Calculated properties

Crystal  Case  Method  Remark  Result
gaseous GaH2(OMe)  name: dihydrido(methoxo)gallium  binary-encounter-Bethe (BEB) theory on Hartree-Fock orbitals with an ωB97M-V threshold  not checked against measurements  rate coefficient for ionization by electron impact (Maxwell–Boltzmann distribution, k_BT_e = 2 eV) 1.5e-16 m³/s; rate coefficient for ionization by electron impact (Maxwell–Boltzmann distribution, k_BT_e = 3 eV) 1.3e-15 m³/s; rate coefficient for ionization by electron impact (Maxwell–Boltzmann distribution, k_BT_e = 5 eV) 9.3e-15 m³/s
gaseous FeOCl  name: chlorooxoiron  binary-encounter-Bethe (BEB) theory on G0W0 levels//ωB97X-D3(BJ)  not checked against measurements; a ground state's spin is unsure  rate coefficient for ionization by electron impact (Maxwell–Boltzmann distribution, k_BT_e = 2 eV) 1.3e-16 m³/s; rate coefficient for ionization by electron impact (Maxwell–Boltzmann distribution, k_BT_e = 3 eV) 1.3e-15 m³/s; rate coefficient for ionization by electron impact (Maxwell–Boltzmann distribution, k_BT_e = 5 eV) 9.5e-15 m³/s; rate coefficient for ionization by electron impact (Maxwell–Boltzmann distribution, k_BT_e = 10 eV) 5.2e-14 m³/s
gaseous LiH  name: lithium hydride  binary-encounter-Bethe (BEB) theory on G0W0 levels//ωB97X-D3(BJ)  not checked against measurements  rate coefficient for ionization by electron impact (Maxwell–Boltzmann distribution, k_BT_e = 2 eV) 7.9e-16 m³/s; rate coefficient for ionization by electron impact (Maxwell–Boltzmann distribution, k_BT_e = 3 eV) 3.8e-15 m³/s; rate coefficient for ionization by electron impact (Maxwell–Boltzmann distribution, k_BT_e = 5 eV) 1.5e-14 m³/s; rate coefficient for ionization by electron impact (Maxwell–Boltzmann distribution, k_BT_e = 10 eV) 4.6e-14 m³/s
gaseous Se(SiH3)  name: (silyl)selenium  binary-encounter-Bethe (BEB) theory on G0W0 levels//ωB97X-D3(BJ)  not checked against measurements  rate coefficient for ionization by electron impact (Maxwell–Boltzmann distribution, k_BT_e = 2 eV) 3.8e-16 m³/s; rate coefficient for ionization by electron impact (Maxwell–Boltzmann distribution, k_BT_e = 3 eV) 2.9e-15 m³/s; rate coefficient for ionization by electron impact (Maxwell–Boltzmann distribution, k_BT_e = 5 eV) 1.7e-14 m³/s; rate coefficient for ionization by electron impact (Maxwell–Boltzmann distribution, k_BT_e = 10 eV) 7.8e-14 m³/s
gaseous Si(OMe)4  name: tetramethoxysilane  binary-encounter-Bethe (BEB) theory on G0W0 levels//ωB97X-D3(BJ)  not checked against measurements  rate coefficient for ionization by electron impact (Maxwell–Boltzmann distribution, k_BT_e = 2 eV) 2.9e-16 m³/s; rate coefficient for ionization by electron impact (Maxwell–Boltzmann distribution, k_BT_e = 3 eV) 2.9e-15 m³/s; rate coefficient for ionization by electron impact (Maxwell–Boltzmann distribution, k_BT_e = 5 eV) 2.2e-14 m³/s; rate coefficient for ionization by electron impact (Maxwell–Boltzmann distribution, k_BT_e = 10 eV) 1.3e-13 m³/s
gaseous MnCp(CO)2(N2)  name: dicarbonyl(cyclopentadienyl)(dinitrogen)manganese  binary-encounter-Bethe (BEB) theory on G0W0 levels//ωB97X-D3(BJ)  not checked against measurements  rate coefficient for ionization by electron impact (Maxwell–Boltzmann distribution, k_BT_e = 2 eV) 9.3e-16 m³/s; rate coefficient for ionization by electron impact (Maxwell–Boltzmann distribution, k_BT_e = 3 eV) 5.7e-15 m³/s; rate coefficient for ionization by electron impact (Maxwell–Boltzmann distribution, k_BT_e = 5 eV) 3.2e-14 m³/s; rate coefficient for ionization by electron impact (Maxwell–Boltzmann distribution, k_BT_e = 10 eV) 1.6e-13 m³/s
gaseous Ge(OEt)3  name: triethoxogermanium  binary-encounter-Bethe (BEB) theory on G0W0 levels//ωB97X-D3(BJ)  not checked against measurements  rate coefficient for ionization by electron impact (Maxwell–Boltzmann distribution, k_BT_e = 2 eV) 5.2e-16 m³/s; rate coefficient for ionization by electron impact (Maxwell–Boltzmann distribution, k_BT_e = 3 eV) 4.5e-15 m³/s; rate coefficient for ionization by electron impact (Maxwell–Boltzmann distribution, k_BT_e = 5 eV) 3.1e-14 m³/s; rate coefficient for ionization by electron impact (Maxwell–Boltzmann distribution, k_BT_e = 10 eV) 1.7e-13 m³/s
gaseous XeF2  name: xenon difluoride  binary-encounter-Bethe (BEB) theory on G0W0 levels//ωB97X-D3(BJ)  not checked against measurements  rate coefficient for ionization by electron impact (Maxwell–Boltzmann distribution, k_BT_e = 2 eV) 4.6e-17 m³/s; rate coefficient for ionization by electron impact (Maxwell–Boltzmann distribution, k_BT_e = 3 eV) 5.9e-16 m³/s; rate coefficient for ionization by electron impact (Maxwell–Boltzmann distribution, k_BT_e = 5 eV) 5.4e-15 m³/s; rate coefficient for ionization by electron impact (Maxwell–Boltzmann distribution, k_BT_e = 10 eV) 3.6e-14 m³/s
gaseous TaS  name: tantalum monosulfide  binary-encounter-Bethe (BEB) theory on G0W0 levels//ωB97X-D3(BJ)  not checked against measurements; a ground state's spin is unsure  rate coefficient for ionization by electron impact (Maxwell–Boltzmann distribution, k_BT_e = 2 eV) 1.3e-15 m³/s; rate coefficient for ionization by electron impact (Maxwell–Boltzmann distribution, k_BT_e = 3 eV) 7e-15 m³/s; rate coefficient for ionization by electron impact (Maxwell–Boltzmann distribution, k_BT_e = 5 eV) 3.1e-14 m³/s; rate coefficient for ionization by electron impact (Maxwell–Boltzmann distribution, k_BT_e = 10 eV) 1.1e-13 m³/s
gaseous SiMe2F  name: fluorodimethylsilicon  binary-encounter-Bethe (BEB) theory on G0W0 levels//ωB97X-D3(BJ)  not checked against measurements  rate coefficient for ionization by electron impact (Maxwell–Boltzmann distribution, k_BT_e = 2 eV) 3e-16 m³/s; rate coefficient for ionization by electron impact (Maxwell–Boltzmann distribution, k_BT_e = 3 eV) 2.1e-15 m³/s; rate coefficient for ionization by electron impact (Maxwell–Boltzmann distribution, k_BT_e = 5 eV) 1.3e-14 m³/s; rate coefficient for ionization by electron impact (Maxwell–Boltzmann distribution, k_BT_e = 10 eV) 6.9e-14 m³/s
gaseous RhI(CO)2  name: dicarbonyliodorhodium  binary-encounter-Bethe (BEB) theory on G0W0 levels//ωB97X-D3(BJ)  not checked against measurements  rate coefficient for ionization by electron impact (Maxwell–Boltzmann distribution, k_BT_e = 2 eV) 8.6e-16 m³/s; rate coefficient for ionization by electron impact (Maxwell–Boltzmann distribution, k_BT_e = 3 eV) 5.7e-15 m³/s; rate coefficient for ionization by electron impact (Maxwell–Boltzmann distribution, k_BT_e = 5 eV) 3e-14 m³/s; rate coefficient for ionization by electron impact (Maxwell–Boltzmann distribution, k_BT_e = 10 eV) 1.3e-13 m³/s
gaseous ZnEt(NCO)  name: ethyl(isocyanato)zinc  binary-encounter-Bethe (BEB) theory on G0W0 levels//ωB97X-D3(BJ)  not checked against measurements  rate coefficient for ionization by electron impact (Maxwell–Boltzmann distribution, k_BT_e = 2 eV) 2.3e-16 m³/s; rate coefficient for ionization by electron impact (Maxwell–Boltzmann distribution, k_BT_e = 3 eV) 2.1e-15 m³/s; rate coefficient for ionization by electron impact (Maxwell–Boltzmann distribution, k_BT_e = 5 eV) 1.5e-14 m³/s; rate coefficient for ionization by electron impact (Maxwell–Boltzmann distribution, k_BT_e = 10 eV) 8.3e-14 m³/s
gaseous Ru(PhEt)(C4H6)  name: (butadiene)(ethylbenzene)ruthenium  binary-encounter-Bethe (BEB) theory on G0W0 levels//ωB97X-D3(BJ)  not checked against measurements  rate coefficient for ionization by electron impact (Maxwell–Boltzmann distribution, k_BT_e = 2 eV) 2.7e-15 m³/s; rate coefficient for ionization by electron impact (Maxwell–Boltzmann distribution, k_BT_e = 3 eV) 1.5e-14 m³/s; rate coefficient for ionization by electron impact (Maxwell–Boltzmann distribution, k_BT_e = 5 eV) 7.2e-14 m³/s; rate coefficient for ionization by electron impact (Maxwell–Boltzmann distribution, k_BT_e = 10 eV) 3.1e-13 m³/s
gaseous Sb(OH)(OiPr)2  name: hydroxodiisopropoxoantimony  binary-encounter-Bethe (BEB) theory on G0W0 levels//ωB97X-D3(BJ)  not checked against measurements  rate coefficient for ionization by electron impact (Maxwell–Boltzmann distribution, k_BT_e = 2 eV) 4.7e-16 m³/s; rate coefficient for ionization by electron impact (Maxwell–Boltzmann distribution, k_BT_e = 3 eV) 4.4e-15 m³/s; rate coefficient for ionization by electron impact (Maxwell–Boltzmann distribution, k_BT_e = 5 eV) 3.1e-14 m³/s; rate coefficient for ionization by electron impact (Maxwell–Boltzmann distribution, k_BT_e = 10 eV) 1.8e-13 m³/s
gaseous PH(NEt2)2  name: bis(diethylamino)phosphine  binary-encounter-Bethe (BEB) theory on Hartree-Fock orbitals with an ωB97M-V threshold  not checked against measurements  rate coefficient for ionization by electron impact (Maxwell–Boltzmann distribution, k_BT_e = 2 eV) 8.7e-16 m³/s; rate coefficient for ionization by electron impact (Maxwell–Boltzmann distribution, k_BT_e = 3 eV) 6e-15 m³/s; rate coefficient for ionization by electron impact (Maxwell–Boltzmann distribution, k_BT_e = 5 eV) 3.7e-14 m³/s; rate coefficient for ionization by electron impact (Maxwell–Boltzmann distribution, k_BT_e = 10 eV) 1.9e-13 m³/s
gaseous WHCl  name: chlorohydridotungsten  binary-encounter-Bethe (BEB) theory on Hartree-Fock orbitals with an ωB97M-V threshold  not checked against measurements  rate coefficient for ionization by electron impact (Maxwell–Boltzmann distribution, k_BT_e = 2 eV) 3.8e-16 m³/s; rate coefficient for ionization by electron impact (Maxwell–Boltzmann distribution, k_BT_e = 3 eV) 2.8e-15 m³/s; rate coefficient for ionization by electron impact (Maxwell–Boltzmann distribution, k_BT_e = 5 eV) 1.6e-14 m³/s
gaseous HfBr(NMe2)  name: bromo(dimethylamido)hafnium  binary-encounter-Bethe (BEB) theory on G0W0 levels//ωB97X-D3(BJ)  not checked against measurements; the spin-orbit correction may lower a closed shell slightly too much  rate coefficient for ionization by electron impact (Maxwell–Boltzmann distribution, k_BT_e = 2 eV) 2e-15 m³/s; rate coefficient for ionization by electron impact (Maxwell–Boltzmann distribution, k_BT_e = 3 eV) 9.8e-15 m³/s; rate coefficient for ionization by electron impact (Maxwell–Boltzmann distribution, k_BT_e = 5 eV) 4.3e-14 m³/s; rate coefficient for ionization by electron impact (Maxwell–Boltzmann distribution, k_BT_e = 10 eV) 1.7e-13 m³/s
gaseous MgH(NiPr2)  name: (diisopropylamido)hydridomagnesium  binary-encounter-Bethe (BEB) theory on G0W0 levels//ωB97X-D3(BJ)  not checked against measurements  rate coefficient for ionization by electron impact (Maxwell–Boltzmann distribution, k_BT_e = 2 eV) 9.4e-16 m³/s; rate coefficient for ionization by electron impact (Maxwell–Boltzmann distribution, k_BT_e = 3 eV) 6.2e-15 m³/s; rate coefficient for ionization by electron impact (Maxwell–Boltzmann distribution, k_BT_e = 5 eV) 3.6e-14 m³/s; rate coefficient for ionization by electron impact (Maxwell–Boltzmann distribution, k_BT_e = 10 eV) 1.8e-13 m³/s
gaseous B(AsH3)  name: (arsine)boron  binary-encounter-Bethe (BEB) theory on G0W0 levels//ωB97X-D3(BJ)  not checked against measurements  rate coefficient for ionization by electron impact (Maxwell–Boltzmann distribution, k_BT_e = 2 eV) 9.1e-16 m³/s; rate coefficient for ionization by electron impact (Maxwell–Boltzmann distribution, k_BT_e = 3 eV) 4.6e-15 m³/s; rate coefficient for ionization by electron impact (Maxwell–Boltzmann distribution, k_BT_e = 5 eV) 2e-14 m³/s; rate coefficient for ionization by electron impact (Maxwell–Boltzmann distribution, k_BT_e = 10 eV) 7.9e-14 m³/s
gaseous RhCl(CO)3  name: tricarbonylchlororhodium  binary-encounter-Bethe (BEB) theory on G0W0 levels//ωB97X-D3(BJ)  not checked against measurements  rate coefficient for ionization by electron impact (Maxwell–Boltzmann distribution, k_BT_e = 2 eV) 5.4e-16 m³/s; rate coefficient for ionization by electron impact (Maxwell–Boltzmann distribution, k_BT_e = 3 eV) 4e-15 m³/s; rate coefficient for ionization by electron impact (Maxwell–Boltzmann distribution, k_BT_e = 5 eV) 2.4e-14 m³/s; rate coefficient for ionization by electron impact (Maxwell–Boltzmann distribution, k_BT_e = 10 eV) 1.2e-13 m³/s
gaseous PdF(hfac)  name: fluoro(hexafluoroacetylacetonato)palladium  binary-encounter-Bethe (BEB) theory on Hartree-Fock orbitals with an ωB97M-V threshold  not checked against measurements  rate coefficient for ionization by electron impact (Maxwell–Boltzmann distribution, k_BT_e = 2 eV) 1.2e-16 m³/s; rate coefficient for ionization by electron impact (Maxwell–Boltzmann distribution, k_BT_e = 3 eV) 1.2e-15 m³/s; rate coefficient for ionization by electron impact (Maxwell–Boltzmann distribution, k_BT_e = 5 eV) 1.1e-14 m³/s; rate coefficient for ionization by electron impact (Maxwell–Boltzmann distribution, k_BT_e = 10 eV) 8e-14 m³/s
gaseous Ru(CO)4(PMe3)  name: tetracarbonyl(trimethylphosphine)ruthenium  binary-encounter-Bethe (BEB) theory on G0W0 levels//ωB97X-D3(BJ)  not checked against measurements  rate coefficient for ionization by electron impact (Maxwell–Boltzmann distribution, k_BT_e = 2 eV) 1.2e-15 m³/s; rate coefficient for ionization by electron impact (Maxwell–Boltzmann distribution, k_BT_e = 3 eV) 7.6e-15 m³/s; rate coefficient for ionization by electron impact (Maxwell–Boltzmann distribution, k_BT_e = 5 eV) 4.3e-14 m³/s; rate coefficient for ionization by electron impact (Maxwell–Boltzmann distribution, k_BT_e = 10 eV) 2.1e-13 m³/s
gaseous PbO2  name: lead dioxide  binary-encounter-Bethe (BEB) theory on Hartree-Fock orbitals with an ωB97M-V threshold  not checked against measurements; too low, as an outer core shell is left out  rate coefficient for ionization by electron impact (Maxwell–Boltzmann distribution, k_BT_e = 2 eV) 1.4e-16 m³/s; rate coefficient for ionization by electron impact (Maxwell–Boltzmann distribution, k_BT_e = 3 eV) 1.3e-15 m³/s; rate coefficient for ionization by electron impact (Maxwell–Boltzmann distribution, k_BT_e = 5 eV) 8.7e-15 m³/s; rate coefficient for ionization by electron impact (Maxwell–Boltzmann distribution, k_BT_e = 10 eV) 4.6e-14 m³/s
gaseous IrOF2  name: difluorooxoiridium  binary-encounter-Bethe (BEB) theory on G0W0 levels//ωB97X-D3(BJ)  not checked against measurements  rate coefficient for ionization by electron impact (Maxwell–Boltzmann distribution, k_BT_e = 2 eV) 1.2e-16 m³/s; rate coefficient for ionization by electron impact (Maxwell–Boltzmann distribution, k_BT_e = 3 eV) 1.1e-15 m³/s; rate coefficient for ionization by electron impact (Maxwell–Boltzmann distribution, k_BT_e = 5 eV) 8.4e-15 m³/s; rate coefficient for ionization by electron impact (Maxwell–Boltzmann distribution, k_BT_e = 10 eV) 5e-14 m³/s
gaseous GeMe3(CH2Ph)  name: (benzyl)trimethylgermane  binary-encounter-Bethe (BEB) theory on G0W0 levels//ωB97X-D3(BJ)  not checked against measurements  rate coefficient for ionization by electron impact (Maxwell–Boltzmann distribution, k_BT_e = 2 eV) 1e-15 m³/s; rate coefficient for ionization by electron impact (Maxwell–Boltzmann distribution, k_BT_e = 3 eV) 7.4e-15 m³/s; rate coefficient for ionization by electron impact (Maxwell–Boltzmann distribution, k_BT_e = 5 eV) 4.5e-14 m³/s; rate coefficient for ionization by electron impact (Maxwell–Boltzmann distribution, k_BT_e = 10 eV) 2.2e-13 m³/s
gaseous Fe(C2H4)(CO)3  name: tricarbonyl(ethylene)iron  binary-encounter-Bethe (BEB) theory on G0W0 levels//ωB97X-D3(BJ)  not checked against measurements; a ground state's spin is unsure  rate coefficient for ionization by electron impact (Maxwell–Boltzmann distribution, k_BT_e = 2 eV) 7.2e-16 m³/s; rate coefficient for ionization by electron impact (Maxwell–Boltzmann distribution, k_BT_e = 3 eV) 4.2e-15 m³/s; rate coefficient for ionization by electron impact (Maxwell–Boltzmann distribution, k_BT_e = 5 eV) 2.4e-14 m³/s; rate coefficient for ionization by electron impact (Maxwell–Boltzmann distribution, k_BT_e = 10 eV) 1.2e-13 m³/s
gaseous Ag(PF3)  name: (trifluorophosphine)silver  binary-encounter-Bethe (BEB) theory on G0W0 levels//ωB97X-D3(BJ)  not checked against measurements  rate coefficient for ionization by electron impact (Maxwell–Boltzmann distribution, k_BT_e = 2 eV) 8.3e-16 m³/s; rate coefficient for ionization by electron impact (Maxwell–Boltzmann distribution, k_BT_e = 3 eV) 4e-15 m³/s; rate coefficient for ionization by electron impact (Maxwell–Boltzmann distribution, k_BT_e = 5 eV) 1.9e-14 m³/s; rate coefficient for ionization by electron impact (Maxwell–Boltzmann distribution, k_BT_e = 10 eV) 8.3e-14 m³/s
gaseous tBu-amd  name: the neutral radical of the N,N'-di-tert-butylacetamidinato ligand  binary-encounter-Bethe (BEB) theory on G0W0 levels//ωB97X-D3(BJ)  not checked against measurements  rate coefficient for ionization by electron impact (Maxwell–Boltzmann distribution, k_BT_e = 2 eV) 6.9e-16 m³/s; rate coefficient for ionization by electron impact (Maxwell–Boltzmann distribution, k_BT_e = 3 eV) 5.9e-15 m³/s; rate coefficient for ionization by electron impact (Maxwell–Boltzmann distribution, k_BT_e = 5 eV) 4e-14 m³/s; rate coefficient for ionization by electron impact (Maxwell–Boltzmann distribution, k_BT_e = 10 eV) 2.2e-13 m³/s
gaseous AlMe(CF3)  name: methyl(trifluoromethyl)aluminium  binary-encounter-Bethe (BEB) theory on G0W0 levels//ωB97X-D3(BJ)  not checked against measurements  rate coefficient for ionization by electron impact (Maxwell–Boltzmann distribution, k_BT_e = 2 eV) 2.9e-16 m³/s; rate coefficient for ionization by electron impact (Maxwell–Boltzmann distribution, k_BT_e = 3 eV) 2.1e-15 m³/s; rate coefficient for ionization by electron impact (Maxwell–Boltzmann distribution, k_BT_e = 5 eV) 1.3e-14 m³/s; rate coefficient for ionization by electron impact (Maxwell–Boltzmann distribution, k_BT_e = 10 eV) 6.9e-14 m³/s
gaseous HfCp2(OH)2  name: bis(cyclopentadienyl)dihydroxohafnium  binary-encounter-Bethe (BEB) theory on G0W0 levels//ωB97X-D3(BJ)  not checked against measurements  rate coefficient for ionization by electron impact (Maxwell–Boltzmann distribution, k_BT_e = 2 eV) 1.2e-15 m³/s; rate coefficient for ionization by electron impact (Maxwell–Boltzmann distribution, k_BT_e = 3 eV) 8.4e-15 m³/s; rate coefficient for ionization by electron impact (Maxwell–Boltzmann distribution, k_BT_e = 5 eV) 4.9e-14 m³/s; rate coefficient for ionization by electron impact (Maxwell–Boltzmann distribution, k_BT_e = 10 eV) 2.4e-13 m³/s
gaseous Ge(OEt)2  name: diethoxogermanium  binary-encounter-Bethe (BEB) theory on G0W0 levels//ωB97X-D3(BJ)  not checked against measurements  rate coefficient for ionization by electron impact (Maxwell–Boltzmann distribution, k_BT_e = 2 eV) 3.9e-16 m³/s; rate coefficient for ionization by electron impact (Maxwell–Boltzmann distribution, k_BT_e = 3 eV) 3.4e-15 m³/s; rate coefficient for ionization by electron impact (Maxwell–Boltzmann distribution, k_BT_e = 5 eV) 2.3e-14 m³/s; rate coefficient for ionization by electron impact (Maxwell–Boltzmann distribution, k_BT_e = 10 eV) 1.3e-13 m³/s
gaseous CrCp(CO)2(NO)  name: dicarbonyl(cyclopentadienyl)(nitrosyl)chromium  binary-encounter-Bethe (BEB) theory on Hartree-Fock orbitals with an ωB97M-V threshold  not checked against measurements; its ionization threshold is unsure  rate coefficient for ionization by electron impact (Maxwell–Boltzmann distribution, k_BT_e = 2 eV) 7.1e-16 m³/s; rate coefficient for ionization by electron impact (Maxwell–Boltzmann distribution, k_BT_e = 3 eV) 4.5e-15 m³/s; rate coefficient for ionization by electron impact (Maxwell–Boltzmann distribution, k_BT_e = 5 eV) 2.6e-14 m³/s; rate coefficient for ionization by electron impact (Maxwell–Boltzmann distribution, k_BT_e = 10 eV) 1.3e-13 m³/s